Calculated properties

Crystal  Space group  System  Functional  Volume [Å³ per atom]
Ir3WO8  Immm  -  PBEsol  10.7
cadmium mercury zinc selenide CdHg3Zn4Se8  P3m1, no. 156  -  Stillinger-Weber (force field)  25.2
In-Ga compound InGa2  I4/mmm, no. 139  -  PBEsol  20.5
lanthanum yttrium scandium oxide La2YScO6  P-6m2, no. 187  -3% [0001] uniaxial strain  r2SCAN  19.3
lead cadmium tin sulfide Pb3Cd2Sn3S8  Cm, no. 8  -  PBEsol  23.4
carbon diselenide  Cmce, no. 64  pressurized to 1.5 GPa  rVV10  24.8
Pb4ZnS5  I4  -  PBEsol  24.0
scandium zirconium oxide Sc4ZrO  C2/c, no. 15  +4.5% [100] uniaxial strain  SevenNet-0 (machine-learned potential)  19.4